Calculated properties

According to PBEsol+DMFT, CoNi5 (space group Cmmm) has a largest lasting moment of a d shell in the paramagnet of 1.313 μB, a largest instantaneous moment of a d shell of 1.760 μB and a mass enhancement of the quasiparticles of 2.552.
At the PBEsol+DMFT level, FePd<sub>5</sub>Sb (space group P4/mmm) (uniaxial strain ε = -1.5% along [110]) shows a largest lasting moment of a d shell in the paramagnet of 3.052 μB and a largest instantaneous moment of a d shell of 3.144 μB.
At the PBEsol+DMFT level, W2V2STe7 (space group P3m1) shows a largest lasting moment of a d shell in the paramagnet of 0.746 μB, a largest instantaneous moment of a d shell of 1.997 μB and a mass enhancement of the quasiparticles of 1.630.
According to PBEsol+DMFT, CrPt12Zn3 (space group P4/mmm) (-1.5% biaxial strain in the (001) plane, other dimensions held) has a largest lasting moment of a d shell in the paramagnet of 3.189 μB and a largest instantaneous moment of a d shell of 3.523 μB.
According to PBEsol+DMFT, Ca<sub>2</sub>CrP<sub>3</sub> (space group P-1) (biaxial ε<sub>∥</sub> = -3%, (001) plane) has a largest lasting moment of a d shell in the paramagnet of 0.520 μB, a largest instantaneous moment of a d shell of 2.020 μB and a mass enhancement of the quasiparticles of 1.365.
At the PBEsol+DMFT level, V<sub>4</sub>CrMn (space group P4/mmm) (+2.4% (100) biaxial strain, out-of-plane dimension fixed) shows a largest lasting moment of a d shell in the paramagnet of 0.239 μB, a largest instantaneous moment of a d shell of 1.964 μB and a mass enhancement of the quasiparticles of 1.282.
At the PBEsol+DMFT level, ScMnIr<sub>4</sub> (space group F-43m) (remark: not the ground state) shows a largest lasting moment of a d shell in the paramagnet of 4.116 μB and a largest instantaneous moment of a d shell of 4.190 μB.
According to PBEsol+DMFT, VPt<sub>2</sub>Al<sub>4</sub> (space group R-3m) (remark: not the ground state) has a largest lasting moment of a d shell in the paramagnet of 2.500 μB and a largest instantaneous moment of a d shell of 2.915 μB.
According to PBEsol+DMFT, Ti3Cr2C2N3 (space group I4mm) (on the lattice of Zr3Cr2C2N3) has a largest lasting moment of a d shell in the paramagnet of 3.339 μB and a largest instantaneous moment of a d shell of 3.527 μB.
According to PBEsol+DMFT, Ti<sub>2</sub>WMoCo<sub>8</sub> (space group P3m1) has a largest lasting moment of a d shell in the paramagnet of 0.331 μB, a largest instantaneous moment of a d shell of 1.781 μB and a mass enhancement of the quasiparticles of 1.426.
At the PBEsol+DMFT level, MgTaRuPt (space group F-43m) shows a largest lasting moment of a d shell in the paramagnet of 0.172 μB, a largest instantaneous moment of a d shell of 1.435 μB and a mass enhancement of the quasiparticles of 1.096.
At the PBEsol+DMFT level, Pd<sub>2</sub>F<sub>5</sub> (space group C2/c) shows a largest lasting moment of a d shell in the paramagnet of 1.179 μB, a largest instantaneous moment of a d shell of 1.536 μB and a mass enhancement of the quasiparticles of 4.414.
According to PBEsol+DMFT, Co2Ag2Cu3 (space group R3m) (at 3 GPa) has a largest lasting moment of a d shell in the paramagnet of 1.198 μB, a largest instantaneous moment of a d shell of 1.721 μB and a mass enhancement of the quasiparticles of 3.260.
According to PBEsol+DMFT, MnFe<sub>3</sub>N<sub>4</sub> (space group Amm2) has a largest lasting moment of a d shell in the paramagnet of 0.904 μB, a largest instantaneous moment of a d shell of 2.143 μB and a mass enhancement of the quasiparticles of 1.707.
According to PBEsol+DMFT, V<sub>3</sub>NiS<sub>6</sub> (space group R-3) has a largest lasting moment of a d shell in the paramagnet of 1.063 μB, a largest instantaneous moment of a d shell of 2.046 μB and a mass enhancement of the quasiparticles of 1.979.
According to PBEsol+DMFT, MnGaAl (space group P4<sub>2</sub>/mmc) has a largest lasting moment of a d shell in the paramagnet of 1.421 μB, a largest instantaneous moment of a d shell of 2.342 μB and a mass enhancement of the quasiparticles of 3.107.